{"compound": "GaCaGe₃", "space_group": "No. 11", "method": "DFT-r2SCAN", "elastic constant (C46) [GPa]": 3.5}
{"compound": "Pt₂PdCoLa₆", "space_group": "No. 146", "method": "DFT-r2SCAN", "states at Fermi level with spin-orbit coupling [per eV per atom]": 0.74}
{"compound": "Ga₄CuPd₃Sr₂", "space_group": "No. 115", "method": "DFT-r2SCAN", "formation energy [eV per atom]": -0.64}
{"compound": "CuCr₂P₄O₁₄", "space_group": "No. 14", "method": "DFT-HSE06", "theoretical least direct gap [eV]": 3.75}
{"compound": "Cu₄MgAs₂", "space_group": "No. 136", "method": "DFT-r2SCAN", "permittivity at 633 nm (ε1)": 15, "permittivity at 633 nm (ε2)": 20}
{"compound": "C₁₅H₁₃BrCl₂N₂O₃", "space_group": "No. 2", "method": "r²SCAN+rVV10", "theoretical least direct gap [eV]": 2.99}
{"compound": "Ga₃Nb₂", "space_group": "No. 83", "method": "DFT-r2SCAN", "permittivity at 633 nm (ε1)": 1.9, "permittivity at 633 nm (ε2)": 21}
{"compound": "Li2CrTiO4", "space_group": "Pnma", "method": "DFT-HSE06", "sizes of the largest moments within atomic spheres (Cr) [μB]": 2.41, "sizes of the largest moments within atomic spheres (Ti) [μB]": 0.66}
{"compound": "Zn₆Cu₆Hf", "space_group": "No. 71", "method": "DFT-r2SCAN", "nearest neighbours (Cu–Cu) [Å]": 2.41, "nearest neighbours (Cu–Zn) [Å]": 2.46, "nearest neighbours (Hf–Zn) [Å]": 2.89}
{"compound": "Ti₃MgCe₄O₁₂", "space_group": "No. 2", "method": "r²SCAN+U", "effective density of valence states at 300 K [per cm³]": 3.4e+20, "distance to the next valence band of its spin [eV]": 0.09}
{"compound": "AlV₃Ta₂", "space_group": "No. 166", "method": "DFT-r2SCAN", "permittivity at 633 nm (ε1)": -0.95, "permittivity at 633 nm (ε2)": 27}
{"compound": "SnPr₃", "space_group": "No. 221", "method": "DFT-r2SCAN", "permittivity at 633 nm (ε1)": -9.2, "permittivity at 633 nm (ε2)": 18}
{"compound": "CoN₂Se₂", "space_group": "No. 12", "method": "r²SCAN+rVV10", "mean Bader basin volume (Co) [Å³]": 9.9, "mean Bader basin volume (N) [Å³]": 17.1, "mean Bader basin volume (Se) [Å³]": 25.5}
{"compound": "Ru₄MnSc₃", "space_group": "No. 123", "method": "DFT-r2SCAN", "resistivity times mean free path along worst axis [×10⁻¹⁶ Ω m²]": 16.8}
{"compound": "In₈RhCa₂", "space_group": "No. 123", "method": "DFT-r2SCAN", "volume [Å³ per atom]": 24.1}
{"compound": "In₂NaCsI₄", "space_group": "No. 10", "method": "r²SCAN+rVV10", "volume [Å³ per atom]": 43.4}
{"compound": "AlZn₃Ca₄", "space_group": "No. 166", "method": "DFT-r2SCAN", "permittivity at 633 nm (ε1)": -1.4, "permittivity at 633 nm (ε2)": 11}
{"compound": "Sc2W3Ge4", "space_group": "P21/c", "method": "DFT-r2SCAN", "electrons per atom (filled shells, Sc 3d)": 2.0, "band centre from the Fermi level (filled shells, Sc 3d) [eV]": -2.59, "electrons per atom (filled shells, W 5d)": 5.2, "band centre from the Fermi level (filled shells, W 5d) [eV]": -2.94, "electrons per atom (filled shells, Ge 4s)": 1.3, "band centre from the Fermi level (filled shells, Ge 4s) [eV]": -10.02}
{"compound": "Re₂Ba₃LiO₉", "space_group": "No. 164", "method": "DFT-r2SCAN", "states at the Fermi level [per eV per atom]": 0.13}
{"compound": "Al₆ZnAg₁₂", "space_group": "No. 148", "method": "DFT-r2SCAN", "electrons per atom (filled shells, Ag 4d)": 9.8, "band centre from the Fermi level (filled shells, Ag 4d) [eV]": -5.58, "electrons per atom (filled shells, Zn 3d)": 10, "band centre from the Fermi level (filled shells, Zn 3d) [eV]": -7.86, "electrons per atom (filled shells, Al 3p)": 2.6, "band centre from the Fermi level (filled shells, Al 3p) [eV]": -3.90}
{"compound": "CdRb₂PH", "space_group": "No. 11", "method": "r²SCAN+rVV10", "formation energy [eV per atom]": -0.35}
{"compound": "Nb₃CP", "space_group": "No. 63", "method": "DFT-r2SCAN", "volume [Å³ per atom]": 14.1}
{"compound": "MgPt12In3", "space_group": "P4/mmm", "method": "DFT-r2SCAN", "interband ε2 (3 eV)": 14, "interband ε2 (5 eV)": 6.6}
{"compound": "SnPbSe₂", "space_group": "No. 123", "method": "r²SCAN+rVV10", "interband ε2 (3 eV)": 27, "interband ε2 (5 eV)": 4.2}
{"compound": "Bi₃YO₄Cl₄", "space_group": "No. 25", "method": "DFT-r2SCAN", "r2SCAN gap without the coupling [eV]": 3.26}
{"compound": "La2CuZn", "space_group": "Fm-3m", "method": "DFT-r2SCAN", "absorption of a small sphere in water (400 to 700 nm) [μm²/μm³]": 21, "absorption of a small sphere in water (700 to 1350 nm) [μm²/μm³]": 6.3}
{"compound": "AlZnLa₃", "space_group": "No. 63", "method": "DFT-r2SCAN", "electrons per atom (filled shells, La 5d)": 2.4, "band centre from the Fermi level (filled shells, La 5d) [eV]": -1.42, "electrons per atom (filled shells, La 4f)": 0.1, "band centre from the Fermi level (filled shells, La 4f) [eV]": -0.83, "electrons per atom (filled shells, Zn 3d)": 9.9, "band centre from the Fermi level (filled shells, Zn 3d) [eV]": -7.20}
{"compound": "Pd₂CaSrP₂", "space_group": "No. 164", "method": "DFT-r2SCAN", "remark": "metallic, and in good metals electrons carry most of the heat", "bulk over shear modulus": 2.28, "longitudinal sound speed [km/s]": 5.01, "transverse sound speed [km/s]": 2.63, "mean sound speed [km/s]": 2.95, "Debye temperature [K]": 318, "minimum lattice thermal conductivity [W/(m K)]": 0.75}
{"compound": "AuCu₂Cs₂Br₆", "space_group": "No. 12", "method": "r²SCAN+rVV10", "states at the Fermi level per eV per atom of its element (Cu 3d)": 0.25, "states at the Fermi level per eV per atom of its element (Au 5d)": 0.49, "states at the Fermi level per eV per atom of its element (Br 4p)": 0.18}
{"compound": "Ca5Al6O14", "space_group": "Cmc21", "method": "DFT-r2SCAN", "elastic constant (C44) [GPa]": 56.6, "elastic constant (C55) [GPa]": 24.9, "elastic constant (C66) [GPa]": 47.3}
{"compound": "NaPSe4", "space_group": "Ama2", "method": "r²SCAN+rVV10", "hole mass (along a) [m_e]": 0.11, "hole mass (along b) [m_e]": 1.4, "hole mass (along c) [m_e]": 3.1}
{"compound": "AcCoPaO5", "space_group": "C2/c", "method": "r²SCAN+U", "nearest neighbours (Co–O) [Å]": 1.97, "nearest neighbours (Pa–O) [Å]": 2.16, "nearest neighbours (Ac–O) [Å]": 2.47}